formula & symmetry & system & theory & remark & activation energy for vacancy-mediated diffusion at equilibrium, referenced to the most stable site [eV] \\
\hline
copper & Fm$\bar{3}$m & solute Ni atoms & RPBE on r²SCAN geometries & the same calculation in r2SCAN missed its lab check on differences between solutes & 1.95 \\
Ru & P63/mmc & dissolved Si & PBEsol on r²SCAN geometries & the same calculation in r2SCAN missed its lab check on differences between solutes & 4.56 \\
molybdenum & Im$\bar{3}$m & solute Li atoms & PBEsol on r²SCAN geometries & the same calculation in r2SCAN missed its lab check on differences between solutes & 4.25 \\
tungsten & Pm$\bar{3}$n & solute Al atoms & optB86b-vdW on r²SCAN geometries & the same calculation in r2SCAN missed its lab check on differences between solutes & 6.17 \\